First-principles data

We ran WC on a neutral C interstitial in Nb2Pd9Sb (space group P4/mmm) (24-atom cell, from the pure elements) (remark: doubtful: it includes the strain energy of another functional's geometry) and found that its formation energy E_f is 1.5 eV. We ran OFR2 on the neutral tungsten vacancy (V_W) (site 1 of 4) in trigonal TaW₂N₃ (space group P3m1) (48-atom host supercell, chemical potentials taken from the elemental phases) (remark: doubtful: it includes the strain energy of another functional's geometry) and found that its formation energy E_f is 0.4 eV. When the neutral cobalt vacancy (V_Co) in tetragonal Ta₂Co₂AlSb (space group I4̄2d) (24-atom host supercell, chemical potentials taken from the elemental phases) is calculated with r2SCAN+rVV10 (remark: doubtful: it includes the strain energy of another functional's geometry), the formation energy E_f is 3.4 eV. When a neutral molybdenum antisite on the titanium site (Mo_Ti) (6-fold site) in trigonal Ti₂Mo₂S₇Te (space group P3m1) (36-atom host supercell, chemical potentials taken from the elemental phases) is calculated with r2SCAN+D3(BJ), the formation energy E_f is 1.7 eV. We ran DFT-LDA on a neutral indium antisite on the antimony site (In_Sb) (site 3 of 4) in monoclinic In₅AsSb₄ (space group Cm) (30-atom host supercell, chemical potentials taken from the elemental phases) (remark: doubtful: it includes the strain energy of another functional's geometry) and found that its formation energy E_f is 1.3 eV. We ran PET-OMAD-S (machine-learned potential) on a neutral Cu vacancy in Ag3CuI4 (space group I-42m) (32-atom cell, from the pure elements) and found that its formation energy E_f is -0.1 eV. We ran MACE-MPA-0 (machine-learned potential) on a neutral In vacancy in InAlNSb (space group P3m1) (36-atom cell, from the pure elements) and found that its formation energy E_f is 0.9 eV. When a neutral gallium antisite on the antimony site (Ga_Sb) (site 4 of 4) in orthorhombic Ga₅AlAs₂Sb₄ (space group Pmm2) (24-atom host supercell, chemical potentials taken from the elemental phases) is calculated with BEEF-vdW (remark: doubtful: it includes the strain energy of another functional's geometry), the formation energy E_f is 1.0 eV. We ran vdW-DF-cx on a neutral niobium antisite on the tin site (Nb_Sn) (site 1 of 2) in a sheet of NbSn₃S₈ (36-atom host supercell, chemical potentials taken from the elemental phases) (remark: doubtful: it includes the strain energy of another functional's geometry) and found that its formation energy E_f is -2.0 eV. When a neutral selenium antisite on the tellurium site (Se_Te) in trigonal Zn₃Se₂Te (space group P3m1) (24-atom host supercell, chemical potentials taken from the elemental phases) is calculated with TM (remark: doubtful: it includes the strain energy of another functional's geometry), the formation energy E_f is -0.5 eV. When a neutral selenium antisite on the sulfur site (Se_S) in tetragonal Al₂S₂Se (space group I4₁md) (40-atom host supercell, chemical potentials taken from the elemental phases) is calculated with PET-MAD-S 1.6 (machine-learned potential), the formation energy E_f is 0.5 eV. When a neutral Te vacancy (site 4 of 6) in CdHg5Te6 (space group P3m1) (36-atom cell, from the pure elements) is calculated with GGA-PBEsol, the formation energy E_f is 1.6 eV.